Simulation summary

ZnCdAl<sub>2</sub>Ga<sub>2</sub>O<sub>8</sub> (space group C2/m) by r²SCAN => energy of formation -2.2 eV per atom
Ca2AgAu4Sb3 (space group P-4m2) by r²SCAN => energy of formation -0.5 eV per atom
Sc<sub>2</sub>Ru<sub>3</sub>Ir (space group R-3m) by r²SCAN => energy of formation -0.5 eV per atom
Ta<sub>2</sub>NbWS<sub>6</sub> (space group R3) by HSE06 => energy of formation -0.9 eV per atom
ordered ZnS<sub>0.75</sub>Se<sub>0.25</sub> (space group Pmm2) by HSE06 => energy of formation -0.9 eV per atom
BaAsH (space group P2<sub>1</sub>/m) by r²SCAN => energy of formation -0.9 eV per atom
MnPtO<sub>4</sub> (space group P-1) by r²SCAN (remark: doubtful: it includes the strain energy of another functional's geometry) => energy of formation -1.2 eV per atom
yavapaiite-type BaZrP<sub>2</sub>O<sub>8</sub> by MACE-MPA-0 (machine-learned potential) => energy of formation -3.0 eV per atom
ZrAl<sub>2</sub>B<sub>6</sub> (space group R-3m) by PET-OMAD-S (machine-learned potential) => energy of formation -0.3 eV per atom
Ba<sub>2</sub>MgTe<sub>2</sub>F<sub>2</sub> (space group P-4m2) by HSE06 => energy of formation -2.6 eV per atom
CuAl3 (space group Pm-3n) by PET-OMAD-S (machine-learned potential) => energy of formation 0.0 eV per atom
InAl<sub>3</sub>As<sub>3</sub>P (space group Pm) by r2SCAN+SOC (remark: doubtful: it includes the strain energy of another functional's geometry) => energy of formation -0.6 eV per atom
Ti<sub>6</sub>Nb<sub>2</sub>CN (space group Fm-3m) by r²SCAN => energy of formation -0.6 eV per atom
Re2N (space group P63/mmc) by r2SCAN+rVV10 => energy of formation -0.1 eV per atom [measured: Re2N (phase not stated): formation enthalpy = 1 kcal/mol (298 K)]
MoFeCoPb (space group F-43m) by r²SCAN => energy of formation 0.6 eV per atom
RhZnCu<sub>4</sub> (space group F-43m) by PET-MAD-S 1.6 (machine-learned potential) => energy of formation 0.0 eV per atom